DFT results

Formula; Space group; System; Method; Remark; Result
gas-phase reaction Hf(NCO)(NMe2)3 → Hf(NMe2)3 + NCO; -; -; ωB97M(2)//PBE0-D3(BJ); not checked against measurements; BDE_298 556.6 kJ mol⁻¹
Cu(111) (clean surface); -; "surface Cu atom (bonded to 9 Cu, and to Al of the adsorbate; level with the adsorbate-free surface's top heavy atom; one of 2 alike) beside intact adsorbed AlHMe2, coverage 1.14 per nm²"; r2SCAN on r2SCAN+rVV10 geometries; -; "Cu Bader charge (ground state) -0.12 e; Bader charge on Cu in the core-hole state, including the charge of the hole 0.38 e"
TiN(100), starting from the clean surface, with 1.4 N per nm² each exchanged for 3 Cl; -; reaction N(surface) + 3/2 Cl2(g) → 3 Cl(surface) + 1/2 N2(g), 0.71 nm² cell; r2SCAN+rVV10; not checked against measurements; average reaction energy from zero to this coverage -5.56 eV
gaseous CH2FCHF2; -; name: 1,1,2-trifluoroethane; ωB97M-V//ωB97X-D3(BJ); "not checked against measurements; the ion is at best metastable"; adiabatic electron affinity (AEA) with the anion as a loose complex of fragments -0.47 eV
monoclinic (P21/c) Hf0.5Zr0.5O2 with Al on 6.25% of the cation sites and compensating vacancies on 1.56% of the O sites; -; clamped to the polar phase's (111) plane at -1% biaxial strain, in its own lowest orientation, one quasi-random Hf15Zr15Al2O63 cell; r2SCAN+rVV10; the monoclinic phase is strongly distorted; "volume per cation 34.32 Å³; σ_∥ (mean in-plane stress, tensile positive) 0.6 GPa"
BN(CH3)2(a) → N(CH3)2(a) + B(a) on the Mo(321) facet; -; -; harmonic transition-state theory on r2SCAN+rVV10//rev-vdW-DF2; the same calculation in rev-vdW-DF2 missed its lab check on barriers; "200 °C forward rate constant, log10(k/s⁻¹) 1.2; 300 °C forward rate constant, log10(k/s⁻¹) 3.4; 400 °C forward rate constant, log10(k/s⁻¹) 4.9; log10(k_rev/s⁻¹) at 300 °C, per site at unit coverages 2.8"
wurtzite GaN; P63mc; Se on N's site; DD-RSH-CAM + a hydrogenic model with r2SCAN's band mass; this method missed its lab check; "ε(+/0) − E_v 3.61 eV; E_c − ε(+/0) 0.03 eV"
bare Pt(111) slab; -; reaction RuO4 → RuO3* + O*, 1.07 nm² cell; r2SCAN+rVV10; "this method missed its lab check on barriers; a structure isn't fully relaxed"; reaction barrier from the adsorbed state 0.60 eV
Pt–I bond breaking in PtI* to yield Pt* and I* on Si-terminated PtSi(011) (crystal axes b < a < c); -; -; RPBE//rev-vdW-DF2; -; forward barrier E_a,fwd, referenced to the adsorbed reactant 0.61 eV
non-crystalline In–Ga–Zn oxide with [In]:[Ga]:[Zn] = 1:1:2; -; "Zn atom (bonded to 3 O and 1 H; to 4 O without the defect; 1.69 Å from the defect) at an O vacancy holding one H (charge -1; as H on metal; the missing O was bonded to 1 In, 1 Ga and 2 Zn; nearest metals Zn at 1.9 Å, Zn at 1.9 Å, In at 2.5 Å, Ga at 2.9 Å and In at 3.4 Å)"; HSE06 on r2SCAN geometries; "such values missed their lab check; a learned potential made the glass; it may ionize in a larger cell; metals trap two of the electrons, and in HSE06 such forms are almost never as stable as charge +1; includes a lasting rearrangement of the glass"; ⁶⁷Zn quadrupolar coupling constant C_Q -13.6 MHz
Ru(0001) (clean surface); -; "surface Ru atom (bonded to 9 Ru, and to S of the adsorbate; level with the adsorbate-free surface's top heavy atom; one of 2 alike) beside reacted BuSH (split into C4H9S (on Ru) and H (on Ru)), coverage 0.99 per nm²"; RPBE ΔSCF on r2SCAN+rVV10 geometries; "its lab check passed, but had no case like this; other products may be lower"; "Ru 3d5/2 core-level binding energy relative to E_F (calibrated against one experimental peak) 279.72 eV; Ru 3d5/2 binding energy shift relative to the substrate peak -0.27 eV"
clean Si(001)-2×1; -; "reaction AsH3(g) → AsH2* + H* (dissociative adsorption; AsH2 goes to the Si atom and H to the Ge atom) at neighbouring atoms of two dimers in one row (bare Si and bare Ge), 2.36 nm² cell"; rev-vdW-DF2//r2SCAN+rVV10; not checked against measurements; adsorption energy before reaction (negative if bound) -0.82 eV
individual Rh atom on free-standing graphene with a pore-6 defect (six atoms of one ring removed), its 6 edge atoms each decorated with a single F; -; -; RPBE on r2SCAN+rVV10 geometries; the same calculation in r2SCAN+rVV10 missed its lab check; "E_TS (through-sheet penetration, free atom = 0) 0.28 eV; energy change from an adatom on the pristine sheet to the transition state for crossing the sheet 1.18 eV"
dissociative electron attachment to gas-phase WCl2Br3 yielding WCl2Br2⁻ + Br; -; -; PBE0-D3(BJ)//ωB97X-D3(BJ); not checked against measurements; minimum energy thermochemically required for the reaction at 0 K -0.07 eV
CCCCC/NiAl(110) with mixed Al/Ni termination; -; -; rev-vdW-DF2; -; "q_ads (Bader) -2.67 e; adsorption-induced work function shift Δφ for a surface area of 0.94 nm² per adsorbate 0.04 eV; highest-frequency harmonic mode of the adsorbate 1687 cm-1"
monoclinic HfO2; P21/c; nearest-neighbor Cu_i–C_O pair, charge 0, at a 4-fold site of O, C1 symmetry, atom: the defect's C, with 1 Cu, 4 Hf and 4 O as neighbours; PBEsol at r2SCAN's lattice; -; Einstein wavenumber ν̃_E in the stiffest direction with the remaining atoms held fixed 767 cm-1
amorphous Si3N4 with F and NH surface densities of 4.3 and 4.3 nm⁻², respectively; -; "etch step (*N)2SiF2 + HF(g) + H2O(g) → (*N)SiF3 + *NH + H2O(g) (HF breaking the Si-N back bond, with H2O as the proton's relay; once the site has reacted with 1 HF), at the Si that starts bonded to F at 1.58, F at 1.58, N at 1.72 and N at 1.74 Å, whose 1.72 Å bond breaks, 1.16 nm² cell"; r2SCAN+rVV10; "one patch of a glass that a learned potential made; one site of one small amorphous model; the surface is metastable, as it has a lower form"; zero-point energy correction to the co-adsorption energy of the two reactant molecules 0.17 eV
gas-phase reaction N2H4 → NH2NH + H; -; -; CCSD(T)//PBE0-D3(BJ); not checked against measurements; ΔH_r(T = 298 K) 343.7 kJ mol⁻¹
NH3-promoted aqueous hydrolysis of the Si-Si bond of Si(OH)3-SiH3 (Si cluster model); -; 3 further explicit waters, etchant at 1 mol/L, associative path; DLPNO-CCSD(T)/CBS//B3LYP-D4 plus ωB97M-V/SMD solvation; "this method missed its lab check; the change with temperature is unreliable"; decadic logarithm of the Eyring–Polanyi rate per bond in s⁻¹ at 80 °C with etchant at 1 mol dm⁻³ 0.3
gaseous NbOCl2; -; name: dichlorooxoniobium; r2SCAN-D4//ωB97X-D3(BJ); "not checked against measurements; a ground state's spin is unsure"; "electron affinity E(optimized neutral) − E(optimized anion) 2.02 eV; VDE (anion) 2.28 eV"
α-quartz SiO2; -; N_i defect, charge -2, spin 1/2, about C1 symmetry, nucleus: Si with 4 O at 1.58 to 1.63 Å, 4.13 Å from the atom with the most spin; DD-PBE0 on HSE06 geometries; "this charge is never the stable one; the isotropic part lacks core polarization"; "A_iso(²⁹Si) 1.24 MHz; anisotropic part b of the silicon-29 hyperfine interaction (where A∥ = a + 2b) -0.15 MHz"
bare W(110); -; "reaction MoCl5 → MoCl4* + Cl* at a full inhibitor layer of 3-hexyne (bound by hexyne → C6H9* + ½ H2; 3.4 per nm²), 1.48 nm² cell"; rev-vdW-DF2//r2SCAN+rVV10; "not checked against measurements; the inhibitors move aside, over an unknown barrier; the top may be a constrained point on the way into the layer"; "apparent activation energy relative to the separated reactants 0.53 eV; transition-state energy difference between the inhibited and uninhibited surfaces (inhibited − uninhibited, each at its best site) 6.67 eV"
gaseous ZrCl2(OMe)2; -; name: dichlorodimethoxozirconium; ωB97X-D3(BJ); -; "Hirshfeld atomic charge of Zr 0.75 e; Hirshfeld partial charge on each chlorine atom -0.23 e; stockholder (Hirshfeld) charge per MeO ligand -0.14 e"
aqueous cleavage of the B-O bond of [B(OH)3-OSiH3]⁻ (a cluster model of borosilicate glass) by water (helped by H3PO4); -; 3 further explicit waters, etchant at 1 mol/L, dissociative path; PBE0-D3(BJ)/SMD//B3LYP-D4; this method missed its lab check; "reactant-complex free energy at 25 °C, referenced to the free reactants -28.2 kJ mol⁻¹; Gibbs energy of the first transition state relative to the separated reactants (B-O breaks and 2 H transfers, 25 °C) -10.8 kJ/mol; free energy of the bond-cleaved intermediate (no replacement group bound) with respect to the isolated reactants at 25 °C -47.6 kJ mol⁻¹; Gibbs energy of the B–O bond-forming transition state (TS2) at 25 °C measured from the reactants at infinite separation -0.4 kJ mol⁻¹; Gibbs free energy change from the separated reactants to the product complex at 25 °C -8.0 kJ mol⁻¹"
neutral Au atom in vacuum; -; lowest spin-unrestricted state found; scalar-relativistic r2SCAN; -; "net number of unpaired spins 1; highest occupied orbital energy -6.33 eV"
lithium- and indium-codoped wurtzite ZnO, with 25% and 25% of cation sites occupied, respectively; -; stress-free, one quasi-random Zn24Li12In12O48 cell; PBEsol; not checked against measurements; "unit-cell dimension a 3.315 Å; c-axis lattice constant 5.137 Å"
vacancy-compensated Ba-doped Pca2₁ HfO2, Ba on 3.12% of cation sites and vacancies on 1.56% of O sites; -; (001) film at +1% biaxial strain, one quasi-random Hf31BaO63 cell; r2SCAN+rVV10; not checked against measurements; "unit-cell dimension a 5.305 Å; cell length b 5.069 Å; c-axis lattice constant 5.041 Å"
a-In-Ga-O (cation ratio In:Ga = 2:1); -; O atom (bonded to 3 In and 1 Ga at 1.93 to 2.29 Å) (the lower in coupling of 2 such), defect-free, quenched sample 2; HSE06 on r2SCAN geometries; "such values missed their lab check; a learned potential made the glass"; ¹⁷O quadrupole coupling constant (C_Q) 1.45 MHz
Si2N2O; Cmc21; vacancy of Si, net spin 1 μB at charge +1 and 0 μB at charge 0; HISS; -; "ΔQ (+1/0) 1.76 amu^½ Å; peak atomic displacement for the +1/0 charge-state pair 0.23 Å"
surface decomposition of SiH2OH* to SiHOH* + H* on the Si termination of Mo5Si3(110); -; -; rev-vdW-DF2; not checked against measurements; energy change of the surface reaction, each species adsorbed on its own -0.01 eV
adsorbate-free m-ZrO2(-111); -; "etch step *Zr + *OH + HCl(g) → *Zr-Cl + H2O(g) (HCl turning OH into H2O; once the site has reacted with 1 HCl), 1.33 nm² cell"; rev-vdW-DF2//r2SCAN+rVV10; "not checked against measurements; other bonds change too"; "ΔE (separated reactants → separated products) -0.24 eV; energy of the separated products relative to the separated reactants, at the most favourable site found -0.30 eV; product desorption energy 0.56 eV"
gas-phase reaction AlHMe2 + H2O → AlHMe(OH) + CH4; -; -; transition-state theory on PBE0-D3(BJ); "not checked against measurements; the reactants first form a complex; the barrier from the reactants' complex may be much higher"; "log10 of the effective first-order rate constant in s⁻¹ for 100 Pa of coreactant at 200 °C 4.4; log10 of the effective first-order rate constant in s⁻¹ for 100 Pa of coreactant at 300 °C 4.1; log10 of the effective first-order rate constant in s⁻¹ for 100 Pa of coreactant at 400 °C 3.9"